DFT results

crystal	symmetry	theory	wavenumber of the lowest-lying optical phonon at the Brillouin zone centre (negative if imaginary) [cm-1]
Cs1 Cu1 I2	P4/nmm, #129	PBEsol	-27.59